DFT results

With r2SCAN+U, we obtain for monoclinic iron vanadium oxide FeVO3 [C2, No. 5] a shear modulus of 84 GPa and a Young's modulus of 224 GPa.
Calculations on cubic Zr-Ti-Nb compound ZrTi2Nb [Fm-3m, No. 225] with r2SCAN meta-GGA yield a shear modulus of 8 GPa and a Young's modulus of 24 GPa.
With r2SCAN meta-GGA, we obtain for tetragonal zinc aluminum sulfide ZnAl2S4 [I-4, No. 82] a shear modulus of 32 GPa and a Young's modulus of 79 GPa.
Calculations on tetragonal La-Fe-Ga compound LaFeGa6 [P4/mmm, No. 123] with r2SCAN meta-GGA yield a shear modulus of 30 GPa and a Young's modulus of 80 GPa.
When CrSi (P213) is measured, the Young's modulus is 269.78 GPa. With r2SCAN meta-GGA, we obtain for FeSi-type CrSi a shear modulus of 112 GPa and a Young's modulus of 273 GPa.
With r2SCAN+rVV10, we obtain for CsZr3F13 [R-3m] a shear modulus of 24 GPa and a Young's modulus of 62 GPa.
With r2SCAN+rVV10, we obtain for rhombohedral TlRb3At4 [R-3m, No. 166] a shear modulus of 6 GPa and a Young's modulus of 15 GPa.
Calculations on cubic Cr3B7O13Br boracite with r2SCAN meta-GGA yield a shear modulus of 108 GPa and a Young's modulus of 267 GPa.
With r2SCAN meta-GGA, we obtain for hexagonal Co-Al compound Co5Al [P-62m, No. 189] a shear modulus of 79 GPa and a Young's modulus of 210 GPa.
Calculations on MgPt7 [Fm-3m] with r2SCAN meta-GGA yield a shear modulus of 72 GPa and a Young's modulus of 196 GPa.
Calculations on orthorhombic copper nickel oxide CuNiO2 [Cmme, No. 67] with r2SCAN+U yield a shear modulus of 77 GPa and a Young's modulus of 202 GPa.
With r2SCAN meta-GGA, we obtain for tetragonal tantalum niobium nickel phosphide TaNb4Ni4P4 [I4/m, No. 87] a shear modulus of 122 GPa and a Young's modulus of 310 GPa.